Computed values

r²SCAN with the gap of HSE06, with independent particles run on PbBi2MgTi2O9 (space group P3c1) finished: highest principal refractive index at 450 nm = 2.58
r²SCAN with the gap of HSE06, with independent particles run on anatase TiO2 (space group I4_1/amd) finished: highest principal refractive index at 450 nm = 2.49
r²SCAN with the gap of HSE06, with independent particles run on TiGeO4 (space group Cmmm) finished: highest principal refractive index at 450 nm = 2.45
r²SCAN with the gap of HSE06, with independent particles run on rutile-type ZrO2 finished: highest principal refractive index at 450 nm = 2.22
r²SCAN with the gap of HSE06, with independent particles run on MgTi4O9 (space group P-1) finished: highest principal refractive index at 450 nm = 2.51
r²SCAN with the gap of HSE06, with independent particles run on Bi2MgTiO6 (space group P2_1/c) finished: highest principal refractive index at 450 nm = 2.72